DFT results

Crystal	Case	Theory	Remark	Result
otherwise uncovered silicon (001) surface with 2×1 periodicity	reaction SiH2* → SiH* + H* (decomposition of an adsorbed fragment; the group's H moves to a surface Si atom that is bonded to its site) bridging neighbouring atoms of two dimers in one row (Si and Si), 2.36 nm² cell	rev-vdW-DF2//r2SCAN+rVV10	not checked against measurements; the reference surface relaxed to a lower form	ΔE_rxn -0.02 eV; reaction energy for forming the product at the most favorable site found -0.58 eV
dissociation of adsorbed CH3CCH into adsorbed CH2CCH and H on Mo(110)	-	rev-vdW-DF2	not checked against measurements	ΔrE for separately adsorbed species 0.11 eV